{"formula": "Bi3GaBr3", "sg": "Pm-3m", "xc": "GGA-PBEsol", "formation energy per atom [eV/atom]": -0.27}
{"formula": "gold(I) bromide", "sg": "#138", "case": "two-dimensional structure, 2L", "xc": "r2SCAN+D3(BJ)", "electron affinity [eV]": 3.45}
{"formula": "WIrO4", "sg": "#14", "case": "(001) slab, slab thickness = 5.2 Å", "xc": "DFT-LDA", "vacuum work function [eV]": 6.09}
{"formula": "β-hafnium nitride bromide", "sg": "#166", "xc": "PBE+D3(BJ)", "calculated smallest direct gap [eV]": 2.408}
{"formula": "Ga4Se3S", "sg": "#156", "case": "Si substituting for Ga (SiGa) (site 3 of 4), 1/16 substitution", "xc": "PBE+D3(BJ)", "remark": "doubtful", "net spin magnetization integrated over the cell [μB]": 0.096, "maximum spin magnetic moment on a single atom [μB]": 0.008}
{"formula": "beta-yttrium disilicate", "sg": "#12", "case": "(110) slab, slab thickness = 16.1 Å", "xc": "WC", "ionization potential (IP) [eV]": 6.36}
{"formula": "alpha-cristobalite germanium dioxide", "case": "(001) slab, slab thickness = 9.1 Å", "xc": "SCAN", "ionization potential (IP) [eV]": 8.46}
{"formula": "ZrSn3O8", "sg": "#148", "xc": "rigid-ion Morse (force field)", "average volume per atom [Å^3/atom]": 11.2}